Computed values

Q: What does r2SCAN+rVV10 give for amorphous Al₂₇.₉Sc₁₀.₂Si₆.₂O₂₇.₈N₂₇.₈ (remark: a learned potential made the glass; this method failed its lab check; its conductivities tend to be low)?
A: The Allen-Feldman thermal conductivity at 300 K is 1.33 W/(m K) and the thermal diffusivity at 300 K is 0.569 mm²/s.

Task: estimate the r2SCAN+rVV10 result for amorphous Si₀.₁₈₆C₀.₅₅₈N₀.₂₅₆:H (14 at.% H, 2.307 g/cm3) (remark: a learned potential made the glass; this method failed its lab check; its conductivities tend to be low).
Answer: Allen-Feldman thermal conductivity at 300 K 1.15 W/(m K) and thermal diffusivity at 300 K 0.621 mm²/s

Task: estimate the r2SCAN+rVV10 result for amorphous Si34Ga20Te30Se16 (remark: a learned potential made the glass; this method failed its lab check; its conductivities tend to be low).
Answer: Allen-Feldman thermal conductivity at 300 K 0.167 W/(m K) and thermal diffusivity at 300 K 0.126 mm²/s

Q: What does r2SCAN+rVV10 give for amorphous Si-Al-B-O (cation ratio Si:Al:B = 71:23:6) (remark: a learned potential made the glass; this method failed its lab check; its conductivities tend to be low)?
A: The Allen-Feldman thermal conductivity at 300 K is 0.913 W/(m K) and the thermal diffusivity at 300 K is 0.524 mm²/s.

Task: estimate the r2SCAN+rVV10 result for amorphous (Ti₀.₈₈Si₀.₁₂)O₂ (remark: a learned potential made the glass; this method failed its lab check; its conductivities tend to be low).
Answer: Allen-Feldman thermal conductivity at 300 K 1.16 W/(m K) and thermal diffusivity at 300 K 0.454 mm²/s

Task: estimate the r2SCAN+rVV10 result for amorphous La-Hf-Zr-O (cation ratio La:Hf:Zr = 46:37:17) (remark: a learned potential made the glass; this method failed its lab check; its conductivities tend to be low).
Answer: Allen-Feldman thermal conductivity at 300 K 0.780 W/(m K) and thermal diffusivity at 300 K 0.337 mm²/s

Task: estimate the r2SCAN+rVV10 result for amorphous Si62Al18P13Mg7 oxide (remark: a learned potential made the glass; this method failed its lab check; its conductivities tend to be low).
Answer: Allen-Feldman thermal conductivity at 300 K 0.892 W/(m K) and thermal diffusivity at 300 K 0.510 mm²/s

Task: estimate the r2SCAN+rVV10 result for amorphous Hf₂₀.₃Al₁₈O₄₉.₃N₁₂.₃ (remark: a learned potential made the glass; this method failed its lab check; its conductivities tend to be low).
Answer: Allen-Feldman thermal conductivity at 300 K 0.847 W/(m K) and thermal diffusivity at 300 K 0.339 mm²/s